{"compound": "aminated (001) surface of monoclinic HfO2 with 3.8 bridging NH2 and 3.8 bridging OH groups per nm²", "system": "O atom (in CHO2; bonded to C, and to 2 Hf of the surface) of reacted HCOOH (split into CHO2 (on Hf) and H (on N)), 0.95 nm⁻² coverage", "method": "HSE06 ΔSCF on r²SCAN+rVV10 geometries", "remark": "not checked against measurements; the surface is metastable, as it has a lower form; other products may be lower", "core-level O 1s binding-energy shift (relative to O bonded to C in gaseous HCOOH) [eV]": -1.74}